r²SCAN gives a neutral Sb-on-Sr antisite in SrSbO2Cl (space group Cmcm, No. 63) (calculated in a cell of 30 atoms) an avg. 1NN radial relaxation around the defect (+ outward, − inward) of -0.014 Å and a max. displacement of host atoms of 0.167 Å.
r²SCAN gives a neutral Sr vacancy in CsSrF3 (space group P4/mbm) (30-atom cell) an avg. 1NN radial relaxation around the defect (+ outward, − inward) of 0.057 Å and a max. displacement of host atoms of 0.928 Å.
r²SCAN predicts that a neutral C vacancy in Ir2Ni4In2C (space group P4/mmm) (36-atom cell) has an avg. 1NN radial relaxation around the defect (+ outward, − inward) of -0.040 Å and a max. displacement of host atoms of 0.132 Å.
r²SCAN gives the neutral P vacancy (site 4 of 6) in InGa4BP6 (space group P1, No. 1) (calculated in a cell of 24 atoms) (remark: doubtful: the result may have an error that comes from the set-up or the analysis) an avg. 1NN radial relaxation around the defect (+ outward, − inward) of 0.452 Å.